Simulation summary

Crystal & System & Method & Remark & Kinetic energy Ek of F after scattering from the surface [eV] & E_f/Ei of the scattered F [%] & F reflection angle (from the surface normal) [deg] & Angular deflection of the scattered fluorine from its initial direction [deg] \\
\hline
bare Mo(110) & one impact of a neutral 25 eV F atom, incident along the normal, on a line that passes 0.87 Å from Mo at the top and 0.84 Å from Mo 2.1 Å below the top, slab at 0 K & r²SCAN molecular dynamics & not checked against measurements; one trajectory, not a mean & 10.04 & 40.1 & 61 & 119 \\